Computed values

Nb2GaC MAX phase (space group P63/mmc) by r²SCAN → plasma energy (a) 5.2 eV, plasma energy (c) 3.0 eV
NdPdGa (space group Pnma) by r²SCAN → plasma energy (a) 3.4 eV, plasma energy (b) 3.6 eV, plasma energy (c) 2.8 eV
Ni2ThH2 (space group P6/mmm) by r²SCAN → plasma energy 5.3 eV, root mean square Fermi speed 0.53 ×10⁶ m/s, coupling weighted logarithmic mean phonon energy 18 meV, coupling weighted root mean square phonon energy 51 meV, lambda times mean square phonon energy 1300 meV², phonon energy below which half of lambda lies 12 meV
B2 HgLu by PBEsol with spin–orbit coupling → plasma energy 4.9 eV, root mean square Fermi speed 0.60 ×10⁶ m/s, states of both spins at Fermi level 0.59 per eV per atom, electron phonon coupling lambda 0.47, transport electron phonon coupling 0.57, phonon energy below which half of the transport coupling lies 6.6 meV
TiP2 (space group Pnma) by r²SCAN → plasma energy 2.2 eV, root mean square Fermi speed 0.37 ×10⁶ m/s, states of both spins at Fermi level 0.19 per eV per atom, electron phonon coupling lambda 0.23, transport electron phonon coupling 0.24, phonon energy below which half of the transport coupling lies 32 meV
Ti2HfO (space group Cmmm) by PBEsol with spin–orbit coupling → plasma energy 3.6 eV, root mean square Fermi speed 0.39 ×10⁶ m/s, coupling weighted logarithmic mean phonon energy 24 meV, coupling weighted root mean square phonon energy 30 meV, lambda times mean square phonon energy 220 meV², phonon energy below which half of lambda lies 26 meV
NiZrBC (space group P4/nmm) by r²SCAN → plasma energy (a) 4.2 eV, plasma energy (c) 5.6 eV
PtMnTi2 (space group P4/mmm) by PBEsol with spin–orbit coupling → plasma energy 4.2 eV, root mean square Fermi speed 0.38 ×10⁶ m/s, coupling weighted logarithmic mean phonon energy 14 meV, coupling weighted root mean square phonon energy 20 meV, lambda times mean square phonon energy 220 meV², phonon energy below which half of lambda lies 10 meV